Calculated properties

When Ba3Ti2O7 (space group I4/mmm) is calculated with r²SCAN, the mean Bader charge (Ba) is 1.55 e, the mean Bader charge (Ti) is 2.31 e and the mean Bader charge (O) is -1.33 e. We ran r²SCAN on Y$_2$IrGe (space group #11) and found that its mean Bader charge (Y) is 1.66 e, its mean Bader charge (Ir) is -2.10 e and its mean Bader charge (Ge) is -1.22 e. We ran r²SCAN on Ti12Ga3Ge (space group Pmmm) and found that its mean Bader charge (Ti) is 0.60 e, its mean Bader charge (Ga) is -1.77 e and its mean Bader charge (Ge) is -1.90 e. We ran r²SCAN on BaGeN (space group #12) and found that its mean Bader charge (Ba) is 1.32 e, its mean Bader charge (Ge) is -0.61 e and its mean Bader charge (N) is -0.72 e.